Within v2-sregTM, tetragonal CaAg2Ga2 (I4/mmm, #139) is found to have a near-Fermi-level density of states (DOS, window half-width ≈ 0.4 eV) of 0.490 states/eV per atom.

Arsenic incorporated on the selenium sublattice (As_Se) (site 2 of 6) in monoclinic MgCd2Se3 (Cm, #8) (1-in-12 replacement) was studied in HSE06, where its theoretical HOMO-LUMO gap equals 0.000 eV.

Within BEEF-vdW, a neutral Ta-on-Ga antisite in TaNiGa (F-43m) (24-atom cell) is found to have a total magnetization of the cell of 1.969 μ_B and a maximum local spin moment of 0.570 μ_B.

Within HSE06, the (110) surface of RuB (I41md) (7.0 Å film) is found to have a work function Φ of 4.3 eV.

Within HSE06, monoclinic Mg6SeSTe4 (Cm, #8) is found to have a theoretical band gap E_g of 2.9 eV.

Within r2SCAN+D3(BJ)-ATM, monoclinic In7NP6 (Cm, #8) is found to have a theoretical HOMO-LUMO gap of 0.130 eV.

Within B3PW91, tellurium incorporated on the silicon sublattice (Te_Si) in chalcopyrite ZnSiAs2 (1-in-10 replacement) is found to have a theoretical largest energy gap near the Fermi level of 1.219 eV and a theoretical HOMO-LUMO gap of 1.219 eV. Measurements on undoped ZnSiAs2 (chalcopyrite, I-42d) find a band gap of 1.7 eV (300 K, direct).

Within HSEsol, sulfur incorporated on the iodine sublattice (S_I) in orthorhombic Cr2Se2ClI (Pmm2, #25) (1-in-4 replacement) is found to have a theoretical largest energy gap near the Fermi level of 0.618 eV, a theoretical HOMO-LUMO gap of 0.618 eV, a total magnetization of the cell of 23 μ_B and a maximum local spin moment of 3.133 μ_B.